First-principles data

Q: What does r²SCAN+SOC give for YPdZn4 [R3m]?
A: The V/N is 16.6 Å³ per atom.

Task: estimate the BEEF-vdW result for YRa2PO6 [Fm-3m].
Answer: calculated band gap 4.17 eV